According to WC, Rh8Pd (space group I4/mmm) (remark: doubtful: it includes the strain energy of another functional's geometry) has an E_form of 0.03 eV per atom.
At the r²SCAN+SOC level, the Zr4RuRh (101) surface (space group P4/mmm, No. 123) (6.2 Å thick film) shows a work function Φ of 2.91 eV.